1. In2UBr6 (P21/c): r2SCAN+U magnetic moment 0.22 μ_B/atom
2. MgIrPtB (Amm2): r²SCAN formation energy per atom -0.54 eV atom⁻¹
3. alpha-FeC<sub>2</sub>O<sub>4</sub>·2H<sub>2</sub>O: r2SCAN+U+rVV10 first-order pressure coefficient of the electronic gap -81.4 meV/GPa, calculated band-gap deformation potential dE_g/d ln V 1.69 eV, calculated derivative of the smallest direct gap with respect to ln V 1.64 eV, volume dependence of the magnetic moment, ∂ln m/∂ln V 0.01, incompressibility K 20.8 GPa
4. monoclinic PbNiCo<sub>3</sub>O<sub>8</sub> (C2/m, #12): r2SCAN+U magnitude of m<sub>s</sub>(Ni) with SOC 1.62 μ_B